Calculated properties

Q: What does r²SCAN give for O substituting for N in Ti5C4N in R-3m (1 in 4)?
A: The electronic density of states near the Fermi level (within about 0.4 eV) is 0.244 states/eV per atom.

Q: What does r²SCAN give for TmNiSb in F-43m?
A: The electronic density of states near the Fermi level (within about 0.4 eV) is 1.687 states/eV per atom, the spin polarization near the Fermi level is -84.45 % and the largest local spin magnetic moment μ$_{spin}$ is 1.652 Bohr magnetons.

Task: estimate the GGA-PBEsol result for a Pb-for-In substitution (Pb$_\text{In}$) in InGaNAs in P3m1, trigonal (1/9 substitution).
Answer: electronic density of states near the Fermi level (within about 0.4 eV) 0.158 states/eV per atom

Task: estimate the WC result for a neutral O interstitial (O$_\text{i}$) in ordered Sn$_{0.4}$Ge$_{0.6}$ in Cm, monoclinic (supercell size: 30 atoms).
Answer: electronic density of states near the Fermi level (within about 0.4 eV) 0.080 states/eV per atom